First-principles data

[SevenNet-l3i5+D3(BJ) (machine-learned potential)] CdO6Sn3Zn2 in Cm: heat of formation = -1.2 eV/atom
[DFT-LDA] MoSeTe in P-3m1, two-dimensional (2D) nanosheet, 1-layer (remark: doubtful: it includes the strain energy of another functional's geometry): heat of formation = -0.4 eV/atom
[SevenNet-0 (machine-learned potential)] platinum disulfide in Pnnm (remark: doubtful: it relaxed to a cell whose proportions differ from the given one's by over 8%): heat of formation = -0.3 eV/atom; vs measured: PtS2 (P-3m1): formation enthalpy = -108.8 kJ/mol
[vdW-DF] Ag2F5LiNa2 in Imm2: heat of formation = -2.3 eV/atom
[rev-vdW-DF2] MoS6W2 in Cm, two-dimensional (2D) nanosheet, 1-layer (remark: doubtful: it includes the strain energy of another functional's geometry): heat of formation = -1.0 eV/atom
[GGA-PBE] Mg3Se4Zn in Pm-3m: heat of formation = -1.0 eV/atom
[DFT-LDA] AlCo4Fe3 in Im-3m: heat of formation = -0.1 eV/atom
[r²SCAN] RhSb2Se8 in P-1 (remark: doubtful: it includes the strain energy of another functional's geometry): heat of formation = -0.1 eV/atom
[r²SCAN] L10 NiFe in P4/mmm (remark: doubtful: it includes the strain energy of another functional's geometry): heat of formation = -0.1 eV/atom
[GGA-PBEsol] rutile tin dioxide in P4_2/mnm: heat of formation = -1.8 eV/atom; vs measured: formation enthalpy = -580.7 kJ/mol (tetragonal, 298 K)
[GGA-PBEsol] Hf2N5TiZr2 in Immm: heat of formation = -1.9 eV/atom
[GGA-PBEsol] CaMo2O8Pb in I-4: heat of formation = -2.2 eV/atom
[r²SCAN] BeHg3S6Zn2 in Cm: heat of formation = -0.5 eV/atom
[PET-MAD-S 1.6 (machine-learned potential)] Al2In3N6Sc in C2/m: heat of formation = -0.7 eV/atom
[r²SCAN] LiSr3SbO6 in R-3c (remark: doubtful: it includes the strain energy of another functional's geometry): heat of formation = -2.7 eV/atom
[GGA-PBEsol] GaAlNAs in P3m1: heat of formation = -0.4 eV/atom
[PET-OMat-S (machine-learned potential)] LaAu in Cmcm: heat of formation = -0.9 eV/atom
[PET-OMAD-S (machine-learned potential)] Al2Ge2SrZr in Imm2: heat of formation = -0.4 eV/atom
[SevenNet-0+D3(BJ) (machine-learned potential)] Sc4AlN5 in C2/m: heat of formation = -1.9 eV/atom
[MACE-MPA-0+D3(BJ) (machine-learned potential)] Al2Cu4GaInO8 in P2/m: heat of formation = -1.8 eV/atom
[r²SCAN] Ga3Al3AsSb5 in Cm (remark: doubtful: it includes the strain energy of another functional's geometry): heat of formation = -0.3 eV/atom
[PBE+D3(BJ)] rubidium magnesium chloride in P6_3/mmc: heat of formation = -2.1 eV/atom
[GGA-PBE] TaWSSe3 in P3m1 (remark: doubtful: it includes the strain energy of another functional's geometry): heat of formation = -0.7 eV/atom
[PBE+D3(BJ)] Bi2InSbTe6 in Pm: heat of formation = -0.2 eV/atom